Computed values

We ran DFT (r2SCAN) on an O atom (bonded to 1 In, 1 Ga and 1 Zn; 3.44 Å from the defect) at an O vacancy holding one H (charge +1; as H on metal; the missing O was bonded to 1 Ga and 2 Zn; nearest metals Ga at 1.7 Å, Zn at 1.8 Å, Zn at 2.4 Å, Zn at 3.3 Å and Zn at 3.4 Å) in InGaZnO$_4$ (amorphous, low density, 5.53 g/cm³) (remark: such values missed their lab check; a learned potential made the glass) and found that its NQCC C_Q for ¹⁷O is 5.69 MHz and its asymmetry η$_Q$ of the quadrupole coupling tensor is 0.22.